First-principles data

compound	symmetry	method	average volume per atom [Å³/atom]
Cu3Ta7O19	P63	r2SCAN+U	11.7
Ga3HfIr2Os2	R3m, no. 160	DFT-PBEsol	14.5
CaLiPtSb	F-43m, no. 216	r2SCAN+rVV10	18.8
Cs3Bi2V3O12	R-3c	DFT-r2SCAN	20.9
BCu3S4	P-43m, no. 215	DFT-r2SCAN	15.7
AlO6SiTiTl	I41/a, no. 88	r2SCAN+U	16.1
Al4BaNi7O18Ti2	P-1, no. 2	r2SCAN+U	10.1
K2ZnI4	P21	r2SCAN+rVV10	39.8
Co2GaRh3S8	R-3m, no. 166	r2SCAN+rVV10	17.0
C4MoTa2V	P63/mmc, no. 194	DFT-r2SCAN	10.4
orthorhombic antiperovskite Ba3OSi	-	r2SCAN+rVV10	30.4
O3ScY	Ibca, no. 73	DFT-r2SCAN	13.4